Simulation summary

gas-phase dissociative ionization e⁻ + SiCl2(SMe) → SiCl2 + SMe⁺ + 2 e⁻ | r²SCAN-D4//ωB97X-D3(BJ) (remark: not checked against measurements) | thermochemical threshold Eth(0 K): 11.22 eV
the gas-phase dissociative ionization e⁻ + BCl2(NMe2) → BCl(NMe2) + Cl⁺ + 2 e⁻ | PBE0-D3(BJ)//ωB97X-D3(BJ) (remark: not checked against measurements) | thermochemical threshold Eth(0 K): 18.04 eV
gas-phase dissociative electron attachment e⁻ + iPrCpH → C7H9 (SMILES C[CH]C1=CC=CC1) + CH3⁻, parent molecule: 1-isopropylcyclopentadiene | CCSD(T)//ωB97X-D3(BJ) (remark: not checked against measurements) | thermochemical threshold Eth(0 K): 2.87 eV
gas-phase ion-pair formation e⁻ + Rh(CO)(PMe3) → Rh(PMe3)⁻ + CO⁺ + e⁻ | PBE0-D3(BJ)//ωB97X-D3(BJ) (remark: not checked against measurements) | thermochemical threshold Eth(0 K): 15.66 eV
the gas-phase dissociative ionization e⁻ + GeMe(vinyl) → GeMe + C2H3⁺ + 2 e⁻ | B2GP-PLYP-D3(BJ)//ωB97X-D3(BJ) (remark: not checked against measurements) | thermochemical threshold Eth(0 K): 11.80 eV
the gas-phase dissociative electron attachment e⁻ + AsH(NHMe)2 → As(NHMe)2 + H⁻ | ωB97M-V//ωB97X-D3(BJ) (remark: not checked against measurements) | thermochemical threshold Eth(0 K): 2.16 eV
reaction HfCl3(O2CH)(g) + e⁻ → HfCl3(g) + O2CH⁻(g) | ωB97M-V//ωB97X-D3(BJ) (remark: not checked against measurements) | thermochemical threshold Eth(0 K): 2.19 eV
Te(OH) + O⁺ + 2e⁻ channel in the electron ionization of gas-phase TeO(OH) | B2GP-PLYP-D3(BJ)//ωB97X-D3(BJ) (remark: not checked against measurements) | thermochemical threshold Eth(0 K): 17.44 eV
the gas-phase ion-pair formation e⁻ + NbF5(NH3) → NbF5⁻ + NH3⁺ + e⁻ | B2GP-PLYP-D3(BJ)//ωB97X-D3(BJ) (remark: not checked against measurements) | thermochemical threshold Eth(0 K): 9.41 eV
gas-phase dissociative ionization e⁻ + SnMe3(CH2Ph) → SnMe2(CH2Ph) + CH3⁺ + 2 e⁻ | ωB97M-V//ωB97X-D3(BJ) (remark: not checked against measurements) | thermochemical threshold Eth(0 K): 12.69 eV
gas-phase ion-pair formation e⁻ + SiH2=NH → SiH2N⁺ (rearranged) + H⁻ + e⁻, parent molecule: silanimine | r²SCAN-D4//ωB97X-D3(BJ) (remark: not checked against measurements) | thermochemical threshold Eth(0 K): 11.12 eV
gas-phase dissociative ionization e⁻ + ZnMe(NHMe) → Zn(NHMe)⁺ + CH3 + 2 e⁻ | PBE0-D3(BJ)//ωB97X-D3(BJ) (remark: not checked against measurements; a ground state's spin is unsure) | thermochemical threshold Eth(0 K): 10.77 eV
the gas-phase dissociative ionization e⁻ + HfCpMe → HfCp + CH3⁺ + 2 e⁻ | ωB97M-V//ωB97X-D3(BJ) (remark: not checked against measurements; spin-contaminated) | thermochemical threshold Eth(0 K): 12.87 eV
gas-phase dissociative ionization e⁻ + RuCpH → RuCp + H⁺ + 2 e⁻ | B2GP-PLYP-D3(BJ)//ωB97X-D3(BJ) (remark: not checked against measurements) | thermochemical threshold Eth(0 K): 16.75 eV
process e⁻ + ScH2(NH2) → ScH2⁻ + NH2 (DEA, gas phase) | ωB97M-V//ωB97X-D3(BJ) (remark: not checked against measurements; spin-contaminated) | thermochemical threshold Eth(0 K): 3.70 eV
the gas-phase dissociative electron attachment e⁻ + FeCp2 → FeCp⁻ + Cp | ωB97M-V//ωB97X-D3(BJ) (remark: not checked against measurements) | thermochemical threshold Eth(0 K): 3.39 eV
gas-phase dissociative ionization e⁻ + MoMe(CO)2 → MoMe(CO) + CO⁺ + 2 e⁻ | r²SCAN-D4//ωB97X-D3(BJ) (remark: not checked against measurements) | thermochemical threshold Eth(0 K): 15.90 eV
the gas-phase dissociative ionization e⁻ + dmp → (CH3)2NCH2CH2CH + H⁺ + 2 e⁻, parent molecule: 3-dimethylaminopropyl radical | r²SCAN-D4//ωB97X-D3(BJ) (remark: not checked against measurements; a ground state's spin is unsure) | thermochemical threshold Eth(0 K): 18.09 eV
gas-phase dissociative ionization e⁻ + Si(nPr)(OMe)3 → Si(OMe)3⁺ + nPr + 2 e⁻ | PBE0-D3(BJ)//ωB97X-D3(BJ) (remark: not checked against measurements) | thermochemical threshold Eth(0 K): 9.99 eV
the gas-phase dissociative electron attachment e⁻ + GaMe3(CO) → GaMe2(CO)⁻ + CH3 | PBE0-D3(BJ)//ωB97X-D3(BJ) (remark: not checked against measurements) | thermochemical threshold Eth(0 K): 1.94 eV
reaction WO2F2(g) + e⁻ → WO2F⁺(g) + F⁻(g) + e⁻ | PBE0-D3(BJ)//ωB97X-D3(BJ) (remark: not checked against measurements) | thermochemical threshold Eth(0 K): 12.55 eV
dissociative attachment of an electron to the isolated 1:1 pyridine adduct of SnF4 to give the SnF4⁻ anion and free pyridine, py: pyridine | r²SCAN-D4//ωB97X-D3(BJ) (remark: not checked against measurements) | thermochemical threshold Eth(0 K): -1.19 eV
reaction AlH2(PH3)(g) + e⁻ → AlH2⁺(g) + PH3(g) + 2e⁻ | PBE0-D3(BJ)//ωB97X-D3(BJ) (remark: not checked against measurements) | thermochemical threshold Eth(0 K): 7.90 eV
the gas-phase ion-pair formation e⁻ + CuEt → Cu⁻ + C2H5⁺ + e⁻ | r²SCAN-D4//ωB97X-D3(BJ) (remark: not checked against measurements) | thermochemical threshold Eth(0 K): 9.25 eV